Computed values

## GaAs (space group F-43m), under a constant hydrostatic pressure of 8 GPa, in tension along [100], other stresses relaxed, stress and strain counted from the hydrostatic state
r2SCAN results
remark: past the first instability in r2SCAN
d_min(Ga–As) at peak stress (neighbor pairs of the unstrained lattice): 2.53 Å
longest Ga-As distance at maximum stress among pairs that are neighbours in the undeformed lattice: 2.53 Å